DFT results

r2SCAN meta-GGA gives PbSiGe2 (No. 25) a DOS near E_F (about ±0.2 eV) of 0.047 states/eV per atom.
HSE06 hybrid DFT predicts that Ta2Mo2CN (No. 164) has a DOS near E_F (about ±0.2 eV) of 0.412 states/eV per atom, a Hill shear modulus of 126.4 GPa, a Hill Young's modulus E_H of 330.6 GPa, a C11 of 453.2 GPa, a C12 of 176.5 GPa and a C13 of 211.3 GPa.
r2SCAN+rVV10 predicts that RuPdZnGa intermetallic (No. 216) has a DOS near E_F (about ±0.2 eV) of 0.322 states/eV per atom and a mean Fermi speed of 6.738 10⁵ m/s.
HSEsol predicts that barium zinc germanide (BaZnGe) (No. 194) (+2.4% (0001) biaxial strain) has a DOS near E_F (about ±0.2 eV) of 0.078 states/eV per atom, an elastic strain energy of 9.942 meV atom⁻¹ and an average in-plane stress (σ_xx + σ_yy)/2 (tensile > 0) of 2.416 GPa.
DFT (PBEsol) gives Eu2Fe4AsP3 (Amm2) (remark: doubtful) a DOS near E_F (about ±0.2 eV) of 0.895 states/eV per atom.
HSE06 hybrid DFT predicts that Ni4ZnCuAl2 intermetallic (No. 65) has a DOS near E_F (about ±0.2 eV) of 0.254 states/eV per atom, a Hill shear modulus of 83.72 GPa, a Hill Young's modulus E_H of 215.5 GPa, an isotropic Poisson ratio (VRH) of 0.287, a speed of sound (longitudinal, polycrystalline) of 6.111 km/s and a polycrystalline shear wave velocity of 3.340 km/s.
r2SCAN meta-GGA predicts that titanium niobium boride (TiNb2B4) (No. 71) has a DOS near E_F (about ±0.2 eV) of 0.182 states/eV per atom.
TM gives manganese nitride (Mn2N) (No. 194) (pressure: 6 GPa) a DOS near E_F (about ±0.2 eV) of 0.877 states/eV per atom.
DFT (PBEsol) gives Y3Pt2CuAl3 intermetallic (No. 189) a DOS near E_F (about ±0.2 eV) of 0.614 states/eV per atom, a Hill shear modulus of 45.83 GPa, a Hill Young's modulus E_H of 120.8 GPa, a C11 of 157.1 GPa, a C12 of 75.19 GPa and a C13 of 94.92 GPa.
GAM predicts that tin indium oxide (Sn3InO) (No. 221) (+1% (001) biaxial strain) has a DOS near E_F (about ±0.2 eV) of 0.396 states/eV per atom, an elastic strain energy of 1.103 meV atom⁻¹ and an average in-plane stress (σ_xx + σ_yy)/2 (tensile > 0) of 0.943 GPa.
r2SCAN meta-GGA gives W2TiSi2C5 (No. 160) (+3% [0001] uniaxial strain) a DOS near E_F (about ±0.2 eV) of 0.328 states/eV per atom, an elastic strain energy of 11.41 meV atom⁻¹ and an applied uniaxial stress (σ > 0 for tension) of 10.37 GPa.
r2SCAN+rVV10 predicts that TaCo5 (Cmmm) (on the lattice of TaRh5) has a DOS near E_F (about ±0.2 eV) of 0.895 states/eV per atom, a DOS spin polarization near E_F of -18.29 % and a maximum atom-resolved spin moment of 1.880 μB.
r2SCAN+rVV10 predicts that MgAl5 intermetallic (No. 187) has a DOS near E_F (about ±0.2 eV) of 0.385 states/eV per atom.
OFR2 gives MgTiCuZn (F-43m) a DOS near E_F (about ±0.2 eV) of 0.521 states/eV per atom and a mean Fermi speed of 4.203 10⁵ m/s.
DFT-LDA predicts that PtAu3 intermetallic (No. 12) (under biaxial strain of +2.4% in the (001) plane, other dimensions fixed) (remark: doubtful: the average over energy may be far from the value at the Fermi level itself, and can even change the other way) has a DOS near E_F (about ±0.2 eV) of 0.412 states/eV per atom.
r2SCAN meta-GGA predicts that PtNi2Ga3 intermetallic (No. 123) has a DOS near E_F (about ±0.2 eV) of 0.415 states/eV per atom.